First-principles data

formula & case & method & remark & result \\
\hline
Ga dangling bond with N_3 back-bonding and an added S, near the Si₃N₄/GaN interface on the polar faces & 0.6 Å deep in GaN, interface 1, Ga-face (0001) GaN/Si₃N₄ & HISS & one site in one model; a lower structure may be missing; the passivant also bonds to other atoms; its rebonding leaves an atom further out short of a bond; the same calculation in HSE06 missed its lab check & +1/-1 CTL relative to the GaN VBM 2.19 eV \\
O vacancy decorated with 2 H atoms in the interfacial region of SiO₂ on GaN(1-100) & in the amorphous SiO₂, 0.7 Å away from interface 1 & HSE06 hybrid DFT & one site in one model; a metastable level; this method missed its lab check & +1/0 CTL relative to the GaN VBM 1.88 eV \\
carbon on the gallium site near the Al₂O₃/GaN(0001) interface & 1.3 Å deep in GaN, interface 1, Ga-face (0001) GaN/Al₂O₃ & TASK & one site in one model; the same calculation in HSE06 missed its lab check & +1/0 CTL relative to the GaN VBM 2.34 eV \\